{"formula": "ordered Zr₀.₅Ti₀.₅O₂", "sg": "P-3m1", "xc": "LDA", "remark": "doubtful: it includes the strain energy of another functional's geometry", "formation energy [eV per atom]": -3.32, "experiment": "ZrTiO4 (Pbcn): formation enthalpy -2024.1 kJ/mol, or -3.4964 eV/atom (298 K)"}
{"formula": "Ti₂BiKO₆", "sg": "Fm-3m", "xc": "r2SCAN", "density [g/cm³]": 6.197, "mean distance to the nearest neighbour [Å]": 2.107, "lattice constant a [Å]": 7.783, "mean distance from the Bi site to its 12 nearest neighbours [Å]": 2.752, "experiment": "K0.5Bi0.5TiO3 (alloy, tetragonal, P4mm): density 5.77 g/cm³ (ceramic, 298 K, X-ray density, powder XRD Rietveld)"}
{"formula": "TiZrHf₂O₈", "sg": "Cmm2", "case": "-1% strain applied along the [100] axis", "xc": "MS2", "hole mass (harmonic mean over directions) [m_e]": 2.008}
{"formula": "Hf2TiSnS8", "sg": "Cm", "case": "+1.5% biaxial strain in the (100) plane", "xc": "PBE+D3(BJ)", "longest distance from Ti to its first shell of neighbours [Å]": 2.548, "strain normal to the (100) plane [%]": -0.842}
{"formula": "InLa₃", "sg": "P6₃/mmc", "case": "(10-10) plane strained biaxially by -3.6%", "xc": "PBEsol", "lattice constant c [Å]": 5.359, "density [g/cm³]": 7.417, "mean distance to the nearest neighbour [Å]": 3.212, "shortest distance from La to its first shell of neighbours [Å]": 3.150, "longest distance from La to its first shell of neighbours [Å]": 3.878, "strain normal to the (10-10) plane [%]": 3.921}
{"formula": "WTiTe₈", "sg": "P422", "case": "(001) plane strained biaxially by -2.4%", "xc": "PBEsol", "volume [Å³ per atom]": 26.8}
{"formula": "Ti₂ZrN₃", "sg": "Immm", "xc": "r2SCAN", "density of states within about 0.2 eV of the Fermi level [states/eV per atom]": 0.413}
{"formula": "ordered Ta₀.₅Nb₀.₅Si", "sg": "R-3m", "xc": "MACE-MPA-0 (machine-learned potential)", "shear modulus (Hill average) [GPa]": 93.07, "Young's modulus (Hill average) [GPa]": 219.8, "elastic constant C11 [GPa]": 236.0, "elastic constant C12 [GPa]": 26.39, "elastic constant C13 [GPa]": 82.36, "elastic constant C33 [GPa]": 178.6}
{"formula": "Al₂RhTi", "sg": "R-3m", "xc": "PET-OMat-S (machine-learned potential)", "remark": "without LO-TO splitting", "highest zone-center phonon [cm⁻¹]": 337}
{"formula": "Mo₂GeC", "sg": "P-4m2", "xc": "SCAN", "density of states within about 0.2 eV of the Fermi level [states/eV per atom]": 0.594, "mean Fermi velocity [10⁵ m/s]": 3.955}
{"formula": "HfZr2TiO8", "sg": "I-42m", "case": "-3% biaxial strain in the (110) plane, other dimensions held", "xc": "PBEsol", "mean distance to the nearest neighbour [Å]": 1.955, "shortest distance from Hf to its first shell of neighbours [Å]": 2.100, "longest distance from Hf to its first shell of neighbours [Å]": 2.187}
{"formula": "CaSi2", "sg": "I41/amd", "xc": "r2SCAN", "formation energy [eV per atom]": -0.40, "experiment": "CaSi2 (C12, R-3m): formation enthalpy -151 kJ/mol (298 K)"}